DFT results

BaCuBi [P6<sub>3</sub>/mmc, no. 194]
functional: PBEsol
density ρ: 7.65 g cm⁻³
signed distance to the hull of all other phases (positive above): 65 meV/atom
density of states at the Fermi level: 0.09 per eV per atom

Dy<sub>5</sub>Se<sub>7</sub> [C2/m, no. 12]
functional: r²SCAN
E<sub>f</sub>: -2.17 eV/atom

Al<sub>3</sub>BC<sub>3</sub> [P6<sub>3</sub>/mmc, no. 194]
functional: r2SCAN+rVV10
V/N: 11.3 Å³ per atom

Y<sub>6</sub>IrSe<sub>5</sub> [C2/m, no. 12]
functional: r2SCAN+rVV10
net spin moment: 0.00 μ_B/atom

L12 CoPt<sub>3</sub>
functional: r2SCAN, with independent particles
film k at 365 nm: 3.29
refractive index n of the film at 365 nm: 1.67

Ni7(PO4)6 [P-1]
functional: r2SCAN+U
V/N: 10.6 Å³ per atom

ZrWO<sub>4</sub> [P2/c, no. 13]
functional: r2SCAN+U, with HSE06's ε∞
highest Γ-point phonon frequency including LO–TO splitting: 777 cm^-1
highest principal index of refraction: 2.43

NaSn [I41/acd]
functional: perturbation theory (r2SCAN)
high-frequency dielectric constant ε<sub>∞</sub> used in the AMSET calculation: 19.3